Calculated properties

tetragonal tin (I4_1/amd), β-Sn structure, shear on the (010) plane in the [100] direction, all other stress components relaxed | r2SCAN meta-GGA | true stress in shear at 15.8% strain 3.20 GPa | true stress in shear at 16.2% strain 3.17 GPa | true stress in shear at 16.6% strain 2.95 GPa | true stress in shear at 17.5% strain 2.94 GPa
tetragonal (P42/nmc) ZrO2 co-doped with La on 6.25% and Sc on 6.25% of the cation sites, with compensating vacancies on 3.12% of the O sites, relaxed lattice parameters and positions (zero stress), one Zr28La2Sc2O62 SQS, no configurational averaging | HSE06 hybrid DFT (remark: not checked against measurements; the tetragonal cell is distorted, and is tetragonal only on average) | calculated band gap (counting any defect levels) 5.48 eV
TaI5* → TaI4* + I* on Al-terminated Al3Ta(110) with 17.2 Al/nm² preadsorbed, in-plane cell area 1.4 nm² | r²SCAN+rVV10//rev-vdW-DF2 (remark: the same calculation in rev-vdW-DF2 missed its lab check on clean surfaces' barriers; the surface itself rearranges; the top lies below the separated reactants or products) | energy barrier for the surface reaction from the adsorbed initial state -0.03 eV
H-decorated N dangling bond with two Si neighbours near the interface of Si3N4 on the polar surfaces of Al0.25Ga0.75N, 5.4 Å inside a-Si3N4, from interface 1, the metal face (0001) of Al0.25Ga0.75N against Si3N4 | r2SCAN meta-GGA (remark: one site in one model; a lower structure may be missing; a form with H as a separate proton is probably lower; not checked against measurements) | H binding energy at fixed charge state q = 0 (free-atom reference, positive = bound) 4.64 eV | binding energy (BE) relative to gas-phase atomic H (EF − E_VBM = 0 in Al0.25Ga0.75N, positive means bound) 4.11 eV
a-In–Ga–Zn–O with cation ratio In:Ga:Zn = 2:1:3, Zn atom (bonded to 5 O; 3.70 Å from the defect) at interstitial H (charge +1; as a hydroxyl; nearest metals Ga at 2.4 Å, In at 2.5 Å, Zn at 2.6 Å, Zn at 2.7 Å and In at 3.2 Å) | LAK on r²SCAN geometries (remark: such values missed their lab check; a learned potential made the glass; includes a lasting rearrangement of the glass) | nuclear quadrupole coupling constant C_Q of ⁶⁷Zn 17.1 MHz
Pt(MeCp)Me3 adsorbed on bare GaAs(110), coverage 0.74 per nm², intact | RPBE-D3//r²SCAN+rVV10 (remark: the same calculation in r2SCAN+rVV10 missed its lab check; partly dissociated, with a bond stretched by over 18%) | adsorbate binding energy Eb (more negative = stronger binding) -1.06 eV
rutile (titania), Co substitutional on Ti, charge -1, spin 2, about D2h symmetry, nucleus: O with 3 Ti at 1.94 to 1.99 Å, 4.5 Å from the atom with the most spin, mean of 2 alike | HSE06 hybrid DFT (remark: the ground state is unsure; the sign means little, as η is near 1) | ¹⁷O CQ 1.75 MHz | EFG asymmetry parameter η 0.92
volume diffusion of niobium in copper | RPBE (remark: the same calculation in r2SCAN missed its lab check) | activation energy for migration of the Nb–vacancy pair on Cu sites 0.63 eV
HI(ads) → H(ads) + I(ads) on the Mo/Si-terminated (110) surface of the tetragonal phase of MoSi2 | RPBE//rev-vdW-DF2 | energy barrier for the surface reaction from the adsorbed initial state 0.15 eV | energy of the activated complex relative to the reactant in the gas phase -0.10 eV
cubic trinickel silicide (Pm-3m), interstitial vanadium atom | optB86b-vdW on r²SCAN geometries (remark: not checked against measurements; it pushes an atom of Ni off its site) | E_sol(V) vs. bulk V 3.67 eV
Mo(110) (clean), band of the antisymmetric deformation of CH3 bonded to C (one mode per cell) at the reacting site before the step Et* → CH2=CH2* + H* (earlier: Et is adsorbed alone), in-plane cell area of 1.1 nm² | rev-vdW-DF2 (remark: not checked against measurements) | infrared intensity I⊥ (per cell, field perpendicular to the surface plane) 0.0 km/mol
amorphous InGaO_x (In/Ga = 3/1), In atom (bonded to 4 O and 1 H; to 5 O without the defect; 1.89 Å from the defect) at an O vacancy holding one H (charge -1; as H on metal; the missing O was bonded to 3 In and 1 Ga; nearest metals In at 1.9 Å, In at 2.0 Å, Ga at 2.1 Å, In at 2.7 Å and Ga at 3.7 Å) | LAK on r²SCAN geometries (remark: such values missed their lab check, which had only other elements; a learned potential made the glass; it may ionize in a larger cell; metals trap two of the electrons, and in HSE06 such forms are almost never as stable as charge +1) | ¹¹⁵In quadrupolar coupling constant C_Q 228 MHz
cubic indium(III) phosphide (F-43m), primary knock-on phosphorus atom, 10.9 eV PKA bonded to 4 In, 144-atom supercell, 0 K, recoil along [0.75 0.4 1], 54° from the direction to a bonded neighbor, impact parameter 1.4 Å relative to the P atom 3.9 Å ahead, single trajectory | RPBE on r²SCAN geometries (remark: not checked against measurements; may be off, as a trajectory didn't conserve energy well) | maximum potential energy along the trajectory relative to the perfect crystal 8.34 eV
amorphous-phase In2O3, In atom (with a share of the trapped electrons; neighbours O at 2.18, 2.25, 2.25 and 2.26 Å; nearest metal In at 3.08 Å; 1.91 Å from the defect) at an O vacancy with one H 3.8 Å away (charge -1; as H on metal; the missing O was bonded to 3 In; the metals nearest to the vacant site are In at 1.8 Å, In at 1.9 Å, In at 2.2 Å, In at 3.5 Å and In at 3.5 Å) | r2SCAN meta-GGA (remark: not checked against measurements; a learned potential made the glass; it may ionize in a larger cell; metals trap two of the electrons, and in HSE06 such forms are almost never as stable as charge +1; without the cell's charged background, about 0.2 eV higher per unit of positive charge; with the core hole its sign may differ) | In 1s XPS binding energy shift (initial-state approximation) referenced to the mean of all In sites in the defect-free film 0.39 eV | defect-induced initial-state shift in the In 1s binding energy of the same atom 0.15 eV
aqueous [Ge(C3H2O4)2(OH)(H2O)]⁻, octahedral, singlet, ligand bound by 4 carboxyl O; ligand, in any protonation state: malonate | B3LYP-D4/C-PCM with 12 explicit outer waters | avg. d(Ge–O_carboxyl) 1.912 angstrom | average Ge–O(hydroxide) bond length 1.818 angstrom | average germanium–water bond length 1.947 angstrom | no. of H-bonds donated to outer H₂O 3 | count of accepted hydrogen bonds from outer-sphere water 8
amorphous In-Ga oxide (In:Ga = 1:5), O atom (of those within 4 Å) whose 1s level changes most at an O vacancy holding one H (charge -1; with two electrons trapped on metals) | LAK on r²SCAN geometries (remark: such values missed their lab check; a learned potential made the glass; some sites may ionize in a larger cell; some sites aren't minima in HSE06; some sites include a lasting rearrangement of the glass; most sites are probably less stable than at charge +1) | site-averaged magnitude of C_Q for ¹⁷O (29 sites) 4.57 MHz | smallest absolute ¹⁷O NQCC (C_Q) of 29 oxygen sites 2.63 MHz | ¹⁷O C_Q magnitude (max of 29 sites) 6.23 MHz | SD (1σ) of abs(C_Q) for ¹⁷O over 29 sites 1.00 MHz | mean magnitude of the nuclear quadrupole coupling constant C_Q of ¹⁷O over the 12 sites bonded to 3 Ga 4.99 MHz | ¹⁷O C_Q magnitude (mean of the 10 sites with 1 In and 2 Ga neighbors) 4.68 MHz
monoclinic zirconium dioxide (P2_1/c), Zr self-interstitial, overall spin moment 0 μB when the defect charge is 0, 1 μB when it is -1, metastable arrangement when it is 0 | r2SCAN meta-GGA (remark: such values missed their lab check) | Franck–Condon shift dFC in charge state 0, from the geometry of charge state -1 0.67 eV
wurtzite-type AlN with yttrium substituted on 33.3% of the cation sites, (0001) layer under equibiaxial strain of -2%, one Al32Y16N48 special quasi-random cell, domain-wall-free polarity inversion through the h-BN-like layered structure | DFT (PBEsol) (remark: the same calculation in r2SCAN+rVV10 missed its lab check; real films switch at far lower fields) | intrinsic Ec from the steepest slope of the path (forward) 35.7 MV/cm | backward intrinsic coercive field (maximum-slope estimate from the switching path) 35.8 MV/cm
a-In–Ga–Zn–O with cation ratio In:Ga:Zn = 3:2:1, O atom (neighbours In at 2.02 Å (which has 4 O), In at 2.09 Å (5 O), In at 2.16 Å (5 O); 2.61 Å from the defect) at an O vacancy (charge 0; the missing O was bonded to 1 In, 1 Ga and 1 Zn; nearest metals Zn at 1.6 Å, Ga at 1.6 Å, In at 2.2 Å, Ga at 3.2 Å and Ga at 3.7 Å), convolved with a 1 eV broadening function, energies calibrated on the observed peak of ZnO | r²SCAN with a full core hole (remark: not checked against measurements; a learned potential made the glass) | O K-edge absorption cross section at the 1st of 2 peaks 0.78 Mb | cross section at the 2nd of 2 maxima in the O K-edge NEXAFS 0.70 Mb
diamond-cubic germanium, Ir substitutional, uncharged, spin moment 1 μB per defect, 1e20 defects per cm³ | PBEsol (partly with r²SCAN force constants) + T-matrix and Boltzmann transport (remark: the same calculation in r2SCAN missed its lab check; leaves out scattering by the defect's spin or reorientation; from a small supercell, whose images affect the defect strongly; the host's gap nearly or wholly closes in this functional; sensitive to a small gap between the defect's levels) | mean phonon relaxation rate due to defect scattering at 0.5 THz 0.21 ns⁻¹ | mean phonon relaxation rate due to defect scattering at 1 THz 5.9 ns⁻¹ | mean phonon relaxation rate due to defect scattering at 1.5 THz 140 ns⁻¹ | mean phonon relaxation rate due to defect scattering at 2 THz 80 ns⁻¹ | mean phonon relaxation rate due to defect scattering at 3 THz 69 ns⁻¹ | mean phonon relaxation rate due to defect scattering at 4 THz 22 ns⁻¹
bare Ru(0001), band of the antisymmetric C-H stretch of CH3 bonded to N (the highest in wavenumber of 3 such; 2 modes per cell) at the reacting site after the step Ta(NMe2)5 → Ta(NMe2)4* + NMe2*, 1.0 nm² cell | rev-vdW-DF2 (remark: such values missed their lab check in r2SCAN+rVV10; the product may have lower forms) | harmonic vibrational frequency (intensity-weighted average) 3023 1/cm
monoclinic arsenic selenide (C2/m), interstitial Ta atom, atoms exchanged with reservoirs of the pure elements | HSE06 hybrid DFT (remark: a lower state may be missing; a hybrid suits this metal reservoir poorly; not checked against measurements) | formation energy in the -1 charge state with the Fermi level at the valence band maximum 0.97 eV
monoclinic HfO2(001) on amorphous SiO2, Hf atom (bonded to 6 O at 2.05 to 2.30 Å; 2.1 Å from the defect's centre; 4.1 Å into the monoclinic HfO2 from the interface) at an O vacancy (charge 0; 5.9 Å into the monoclinic HfO2 from the interface) in a stack | r²SCAN ΔSCF on HSE06 geometries (remark: atoms' shifts narrowly missed their lab check; one small model of the interface; the frozen core made Hf's shifts 21% too large in test molecules) | Hf 4f BE shift vs. the same atom without the defect -0.77 eV
CF adsorbed on clean cubic TaN(100) (distorted), molecular adsorption, coverage 0.65 nm⁻² | RPBE (remark: the same calculation in r2SCAN+rVV10 missed its lab check; distant slab atoms move, so it may depend on the cell's size; the thin slab distorts; the surface is metastable, as it has a lower form; at best metastable, as a reacted form is lower in r2SCAN+rVV10) | adsorbate binding energy Eb (more negative = stronger binding) -3.40 eV
first saddle point for aqueous H2F3⁻ etching of the Si-O bond of Si(OSiH3)(CH3)2-OSiH3, modelling a low-k organosilicate, 3 further explicit waters, etchant at 1 mol/L, associative path; at this point: Si-F forms and 2 H transfers | ωB97M-V/SMD//B3LYP-D4 | Wiberg bond order (WBO) of the silicon–oxygen bond to the leaving group 0.51 | IAO partial charge of the central Si 1.68 e | charge of the departing O atom in the intrinsic atomic orbital basis -0.94 e | Si-F WBO (bond being formed) 0.21
the reaction Sc(MeCp)3* → Sc(cyclo[C(CH2)CHCHCHCH])(MeCp)2* + H* on Sc/Si-terminated ScSi(010) (axes c < a < b) | r²SCAN+rVV10//rev-vdW-DF2 (remark: the same calculation in rev-vdW-DF2 missed its lab check) | energy of the activated complex relative to the reactant in the gas phase -1.08 eV
third transition state in the aqueous cleavage of the Si-B bond of SiF3-BH3⁻ (a cluster model of boron-doped silicon) by water, 3 further explicit waters, in pure water, associative path; at this point: Si-B breaks | ωB97M-V/SMD//B3LYP-D4 | Wiberg bond order (WBO) of the silicon–boron bond to the leaving group 0.20 | IAO partial charge of the central Si 2.00 e | charge of the departing B atom in the intrinsic atomic orbital basis -0.37 e
a (111) superlattice of perovskite SrTiO3 and BaZrO3, 2 and 2 cation planes in turn, stress-free, space group P1, pseudocubic axes a ≤ b ≤ c | DFT (PBEsol) (remark: not checked against measurements; functionals disagree on how polar it is; the cell is polar, so this may be a frozen ferroelectric's response; omits the quantum motion that keeps real SrTiO3 non-polar) | formal-charge ionic polarization 6.7 μC/cm²
monoclinic hafnia, complex formed by a Sn substitutional on Hf and a Ti substitutional on Hf, defect charge +1, electron spin 1/2, point symmetry ~C1 | HSE06 hybrid DFT | total spin-up minus spin-down population of the Hf atoms -0.02 electrons | total spin-up minus spin-down population of the O atoms 1.05 electrons | total spin-up minus spin-down population of the Sn atoms 0.00 electrons | total spin-up minus spin-down population of the Ti atoms -0.04 electrons
lead interstitial in hydrogenated silicon nitride glass (SiN:H), 20 at.% hydrogen, q = +2, midgap Fermi level, mean over the most stable site in each supercell | r²SCAN+rVV10 on r²SCAN geometries (remark: not checked against measurements; the glass is a bond-switching model; the guest binds to a flaw of the glass in some cells) | solution energy with bulk lead as the reference state 2.14 eV | solution energy with a gas-phase Pb atom as reference -0.96 eV
tetragonal STO (I4/mcm), complex formed by a La substitutional on Sr and an O monovacancy, charge +3, on the O site with 2 Ti at 1.96 Å and 4 Sr at 2.67 to 2.85 Å, atom: O with 2 Ti at 1.93 to 2.05 Å, 1 La at 2.63 Å and 3 Sr at 2.64 to 3.02 Å, 2.6 Å from the defect | HSE06 ΔSCF on r²SCAN geometries (remark: such values missed their lab check) | O 1s BE shift referenced to the same crystallographic site in the pristine host 0.15 eV | O 1s binding energy minus its site-averaged value in the defect-free lattice 0.15 eV
vitreous La2O3, reaction La-O + CH3OH → La-OCH3 + H-O of one molecule with one La-O bond, at one 2.37 Å bond picked for a low transition state, with the attacked La bonded to 5 O, and the leaving O to 4 La at angles of 103°, 112° and 139° to the bond, in the product | r²SCAN+rVV10 (remark: a learned potential made the glass; other bonds change too; the molecule falls apart with no barrier; the attacked bond doesn't fully break) | distance of the departing oxygen atom from the attacked lanthanum atom 2.55 angstrom | La–O distance (attacked atom to the molecule's O) 2.71 angstrom | distance between the O of the molecule and the transferred H 1.56 angstrom | O(leaving)–H(transferred) distance 1.02 angstrom